DFT results

amorphous HfO<sub>2</sub> with 6.7×10¹⁴ OH/cm², tetrakis(dimethylamido)hafnium adsorbed on a full inhibitor layer of benzotriazole (bound by benzotriazole + OH* → C6H4N3* + H2O; 4.2 per nm²), cell footprint 1.19 nm², gas pressure set to 10 Pa; transition-state theory on HSE06-D3(BJ)//r2SCAN+rVV10 (remark: not checked against measurements; one patch of a glass that a learned potential made; with estimated vibrations); log10 of the equilibrium fractional coverage of the molecular (non-dissociated) precursor state at 250 °C, ignoring its reactions: -7.9